{"compound": "NiCo3", "space_group": "Pm-3m", "system": "at 8 GPa", "method": "mBEEF", "remark": "doubtful: it includes the strain energy of another functional's geometry", "enthalpy relative to the P-6m2 phase [meV per atom]": -32.55}